First-principles data

| formula | symmetry | case | theory | remark | result |
|---|---|---|---|---|---|
| amorphous In-Ga-Zn-O (In:Ga:Zn = 3:2:1) | - | Ga atom (bonded to 5 O; 2.40 Å from the defect) at interstitial H (charge +1; as a hydroxyl; nearest metals Ga at 2.4 Å, Zn at 2.4 Å, Zn at 2.6 Å, In at 2.6 Å and In at 2.7 Å) | r²SCAN | not checked against measurements; a learned potential made the glass; without the cell's charged background, about 0.2 eV higher per unit of positive charge; with the core hole its sign may differ | ΔEB(Ga 1s, initial state) with respect to the pristine-film Ga average 0.13 eV; initial-state gallium 1s core-electron binding energy minus that of the same atom without the defect 0.12 eV |
| an O vacancy with added NH near the interface of amorphous La2O3 on amorphous SiO2 | - | 0.5 Å into the amorphous La2O3 from interface 1 | HSE | one site in one model; a metastable level; the glass itself may hold the carrier; this method missed its lab check | thermodynamic charge-state transition energy (+1/0) measured from the valence band top of amorphous La2O3 0.98 eV |
| the gas-phase dissociative ionization e⁻ + Rh(dmae) → Rh + dmae⁺ (rearranged) + 2 e⁻ | - | dmae: 2-dimethylaminoethoxo | CCSD(T)//ωB97X-D3(BJ) | not checked against measurements; a ground state's spin is unsure; an atom's spin-orbit lowering may be too small | thermodynamic threshold (T = 0 K) 8.08 eV |
| Se-doped SiGe (F-43m, 7.3×10²⁰ cm⁻³, 3.12% of Ge sites substituted) | - | ordered alloy, periodically repeated neutral dopants, lattice constants fixed at the undoped r2SCAN values, no SOC | LAK on r2SCAN geometries | not checked against measurements; a negative gap means that bands overlap; its carriers are neither clearly free nor bound | calculated minimum filled-to-empty band gap E_gap of the doped material across the Brillouin-zone sampling points -0.061 eV |
| [Zr(C6H4NO2)(OH)(H2O)5]²⁺(aq) | - | dodecahedral, singlet, ligand bound by 1 carboxyl O and 1 ring N; ligand, in any protonation state: picolinate | ωB97M-V/SMD//B3LYP-D4 with no outer waters | - | IAO partial charge of Zr 1.76 e; intrinsic atomic orbital charge on the picolinate ligand -0.39 e; mean IAO partial charge on the H₂O ligands 0.20 e; q_IAO(OH ligand) -0.40 e; intrinsic atomic orbital (IAO) charge of the most positive hydrogen 0.445 e |
| 3C-SiC | - | Co on the Si site, overall spin moment 1 μB when the defect charge is 0, 2 μB when it is -1, metastable arrangement when it is -1 | HSE | such values missed their lab check | E(q = 0, Req of q = -1) − E(q = 0, Req of q = 0) 0.32 eV; Huang–Rhys factor in charge state 0, starting from the geometry of charge state -1 4.8; effective vibrational energy ħΩ of the charge 0 state along the 0/-1 configuration coordinate 57 meV; E(q = -1, Req of q = 0) − E(q = -1, Req of q = -1) 0.35 eV; Huang–Rhys factor in charge state -1, starting from the geometry of charge state 0 5.1; effective vibrational energy ħΩ of the charge -1 state along the 0/-1 configuration coordinate 62 meV |
| zinc-blende GaAs | - | Ir on the Ga site, charge state 0, 1×10²⁰ defects per cm³ | PBEsol (partly with r2SCAN force constants) + T-matrix and Boltzmann transport | the same calculation in r2SCAN missed its lab check; rough, as its electronic state depends on the k-points; the force constants are rough; sensitive to a small gap between the defect's levels | thermal conductivity (lattice part, 200 K) 17.5 W/(m·K); thermal conductivity (lattice part, 400 K) 11.1 W/(m·K); thermal conductivity (lattice part, 600 K) 8.17 W/(m·K) |
| N_O point defect close to the interface of amorphous Al2O3 on amorphous InGaZnO4 | - | a-Al2O3 side, 0.4 Å from interface 2, local coordination 2 Al + 2 In | HSE | one site in one model; this method missed its lab check | a_iso (14N, atom with the most spin, q = +2) 26.9 MHz |
| gaseous Ir(EtCp)(CO) | - | name: carbonyl(ethylcyclopentadienyl)iridium | binary-encounter-Bethe (BEB) theory on G0W0 levels//ωB97X-D3(BJ) | not checked against measurements; a ground state's spin is unsure | total electron impact ionisation cross-section at 50 eV 26.9 Å²; total electron impact ionisation cross-section at 70 eV 28.2 Å²; total electron impact ionisation cross-section at 100 eV 27.4 Å²; total electron impact ionisation cross-section at 200 eV 21.8 Å²; total electron impact ionisation cross-section at 500 eV 12.8 Å²; total electron impact ionisation cross-section at 1000 eV 7.80 Å² |
| pristine p(2×2)-reconstructed Ge(100) with buckled dimers | - | Cl atom (bonded to Ge of the surface) of the adsorbed product of the step ZrCl4 → ZrCl3* + Cl*, surface concentration Γ = 0.78 nm⁻² | PBEsol ΔSCF on r2SCAN+rVV10 geometries | not checked against measurements; the product may have lower forms | Cl 2p3/2 binding energy shift relative to Cl bonded to Zr in gas-phase ZrCl4 -2.99 eV |
| adsorbate-free Rh(111) surface | - | ordered monolayer of the thiol C11H24S (R-SH → RS* + ½ H2, R = undecyl), Γ = 5.36 molecules nm⁻², 1/cell | optB88-vdW on rev-vdW-DF2 geometries | this kind of calculation missed its lab check; such changes were mostly too negative; noisy by about 0.05 eV | coating-induced work function change -1.97 eV |
| pristine bixbyite Y2O3(111) surface | - | ligand transfer O* + BBr3 → O-BBr2* + Br*, which hands Br to a top Y atom (originally bonded to 5 O), 1.94 nm² supercell | RPBE//r2SCAN+rVV10 | not checked against measurements; the ligand ends on another atom | best-site reaction energy, ΔEr, with the separated reactants as the zero of energy -3.05 eV |
| RuSi | Pm-3m | vacancy-assisted Hf migration, Si-site substitutional–vacancy pair, vacancy also on the Si site | optB86b-vdW on r2SCAN geometries | not checked against measurements; activation energies built on it missed their lab check | migration barrier in all three dimensions 3.72 eV; maximum saddle-point energy of the dopant-moving jumps, with the lowest dopant–vacancy pair as zero 3.72 eV |
| Zr | P63/mmc | vacancy-assisted Zn migration, Zr-site substitutional–vacancy pair, vacancy also on the Zr site | optB86b-vdW on r2SCAN geometries | not checked against measurements | migration energy in the (001) plane 0.83 eV; upper-bound activation energy for migration in three dimensions 0.89 eV; maximum saddle-point energy of the dopant-moving jumps, with the lowest dopant–vacancy pair as zero 0.83 eV; vacancy–solute binding energy, positive for attraction 0.03 eV |
| amorphous In-Ga-Zn-O (In:Ga:Zn = 2:1:1) | - | Zn atom (bonded to 4 O; 2.91 Å from the defect) at interstitial H (charge -1; as a hydroxyl; nearest metals Ga at 2.4 Å, In at 2.5 Å, Ga at 2.7 Å, Zn at 2.7 Å and In at 2.7 Å) | r²SCAN | not checked against measurements; a learned potential made the glass; metals trap two of the electrons, and in HSE06 such forms are almost never as stable as charge +1; includes a lasting rearrangement of the glass; without the cell's charged background, about 0.2 eV higher per unit of positive charge; with the core hole its sign may differ | ΔEB(Zn 1s, initial state) with respect to the pristine-film Zn average -0.09 eV; initial-state zinc 1s core-electron binding energy minus that of the same atom without the defect 0.07 eV |
| gas-phase reaction W(O)Me4 → W(O)Me3 + Me | - | - | a collision-limit estimate on r2SCAN-D4//PBE0-D3(BJ) | not checked against measurements | upper-limit estimate of log10(k∞ / s⁻¹) at T = 200 °C -0.4; upper-limit estimate of log10(k∞ / s⁻¹) at T = 300 °C 2.9; upper-limit estimate of log10(k∞ / s⁻¹) at T = 400 °C 5.3 |
| pristine (10-10)-oriented slab of wurtzite-phase ZnO | - | C atom (in C2H5S; bonded to 2 H, C and S) of reacted EtSH (split into C2H5S (on Zn) and H (on O)), surface concentration Γ = 0.75 nm⁻² | r2SCAN ΔSCF on r2SCAN+rVV10 geometries | not checked against measurements; other products may be lower | C 1s CLS relative to C bonded to 2 H, C and S in gas-phase ethanethiol -1.26 eV; initial-state part of the C 1s shift (relative to C bonded to 2 H, C and S in gaseous EtSH) 0.17 eV; final-state (screening) part of the C 1s shift (relative to C bonded to 2 H, C and S in gaseous EtSH) -1.43 eV |
| amorphous In-Ga-Zn-O (In:Ga:Zn = 5:1:6) | - | Zn atom (bonded to 4 O at 1.88 to 2.03 Å), melt-quench model no. 7, without defects | r2SCAN with semicore states | such values missed their lab check; a learned potential made the glass; the sign means little, as η is near 1 | ⁶⁷Zn quadrupolar coupling constant C_Q 13.4 MHz |
| near-interfacial V_Ge center in a HfO2-on-Ge(001) stack | - | in Ge, 3.2 Å from interface 1 (upper Ge(001) face in contact with HfO2), site coordinated by 4 Ge | HSE | one site in one model; one charge is only metastable; includes a wider rearrangement of the stack; not converged with the cell's size; this method missed its lab check | ε(-1/-2) − E_VBM, Ge 0.76 eV; thermodynamic transition level (-1/-2), energy below the conduction band minimum of Ge -0.10 eV; thermodynamic charge-state transition energy (-1/-2) measured from the valence band top of amorphous HfO2 2.61 eV; conduction band minimum of amorphous HfO2 minus the (-1/-2) charge transition level 2.94 eV |
| bare Pt(111) | - | C atom (bonded to 3 F and C; C-F 1.33 to 1.35 Å, C-C 1.53 Å) of intact adsorbed hexafluoroacetylacetone (enol), coverage 0.94 per nm² | PBEsol ΔSCF on r2SCAN+rVV10 geometries | not checked against measurements | core-level C 1s binding-energy shift (relative to C bonded to 3 F and C in gaseous Hhfac, 1.32, 1.34, 1.35 and 1.54 Å from its heavy neighbours, after adding the adsorbate-free surface's work function) -2.00 eV |
| α-SiO2 (cristobalite) (101) functionalized with 4.9 NH2 groups per nm² | - | etch step (*O)SiF3 + HF(g) → *OH + SiF4(g) (HF breaking the last Si-O back bond; once the site has reacted with 2 HF), cell area 1.63 nm² | transition-state theory on HSE06-D3(BJ)//r2SCAN+rVV10 | r2SCAN+rVV10 missed its lab check on barriers; the surface is metastable, as it has a lower form | log10 of the reaction rate per free site in s⁻¹ from the gas phase at 1 Torr and 250 °C -3.3; log10 of the reaction rate per free site in s⁻¹ from the gas phase at 1 Torr and 600 °C -1.2; decadic logarithm of the barrier-crossing rate constant in s⁻¹ from the adsorbed state at 25 °C -8.6; decadic logarithm of the barrier-crossing rate constant in s⁻¹ from the adsorbed state at 250 °C 0.4; decadic logarithm of the barrier-crossing rate constant in s⁻¹ from the adsorbed state at 600 °C 5.3 |
| AlN(10-10), with one OH on each top Al and one H on each top N | - | reaction O-H* + InMe3 → O-InMe2* + CH4 (first ligand exchange), 0.93 nm² cell | transition-state theory on RPBE//r2SCAN+rVV10 | r2SCAN+rVV10 missed its lab check on barriers | log10 of the reaction rate per free site in s⁻¹ from the gas at 1 Torr and 100 °C -10.9; log10 of the reaction rate per free site in s⁻¹ from the gas at 1 Torr and 200 °C -8.7; log10 of the reaction rate per free site in s⁻¹ from the gas at 1 Torr and 300 °C -7.3; log10 of the reaction rate per free site in s⁻¹ from the gas at 1 Torr and 400 °C -6.3 |
| isolated Ti adatom on monolayer-H-covered diamond(111), one H bonded to each top C atom | - | - | transition-state theory on rev-vdW-DF2 | the same calculation in r2SCAN+rVV10 missed its lab check on barriers; a barrier under about 0.01 eV isn't resolved; the prefactor is assumed, and may be tenfold off; only a scale, as the barrier is under 3 kT | jump rate per path along the easiest diffusion direction at 25 °C 5.1e+12 s⁻¹; jump rate per path along the easiest diffusion direction at 100 °C 6.7e+12 s⁻¹; jump rate per path along the easiest diffusion direction at 250 °C 9.8e+12 s⁻¹; jump rate per path along the easiest diffusion direction at 400 °C 1.3e+13 s⁻¹ |
| a-In-Ga-O (cation ratio In:Ga = 1:1) | - | Ga atom (bonded to 4 O; 2.99 Å from the defect) at interstitial H (charge -1; as H on metal; nearest metals Ga at 1.7 Å, In at 1.9 Å, Ga at 2.9 Å, Ga at 3.0 Å and In at 3.5 Å) | LAK on r2SCAN geometries | such values missed their lab check; a learned potential made the glass; usually not the lowest form at this charge | NQCC C_Q for Ga-71 24.4 MHz |